crystal & method & result \\
\hline
gaseous SbMe2(NH2) & PBE0-D3(BJ) & shortest Sb–C bond distance between the central atom and a ligand 2.147 angstrom; longest antimony-carbon distance from centre to ligand 2.159 angstrom; coordination bond length Sb-N, central atom to ligand 2.039 angstrom; q(Sb) of the central atom, IAO 0.89 e; QTAIM charge on the central Sb 1.27 e \\
gaseous SbMe2(OMe) & PBE0-D3(BJ) & shortest Sb–C bond distance between the central atom and a ligand 2.138 angstrom; longest antimony-carbon distance from centre to ligand 2.151 angstrom; coordination bond length Sb-O, central atom to ligand 1.979 angstrom; q(Sb) of the central atom, IAO 0.99 e; QTAIM charge on the central Sb 1.35 e \\